DFT results

Within r2SCAN meta-GGA, fcc Cu symmetric tilt Σ5 (310)/[001] GB with Si solute (preferred interstitial site, areal solute density 1/0.81 nm⁻²) (remark: this method missed its lab check) is found to have a segregation energy from substitutional solution in bulk copper (negative when the solute is bound) of -0.14 eV.